Computed values

Formula, Theory, d(W–F) of the broken bond in the product [Å], W–F Mayer bond order in the product (broken bond), W-Si distance in the product (new bond) [Å], Mayer bond order (MBO) of the newly formed W–Si bond in the product, Si-F distance in the product (new bond) [Å], Mayer bond order (MBO) of the newly formed Si–F bond in the product
insertion reaction WOF₄ + SiF₂ → WO(SiF₃)F₃ in the gas phase, ωB97X-D3(BJ), 3.50, 0.00, 2.57, 0.88, 1.58, 1.18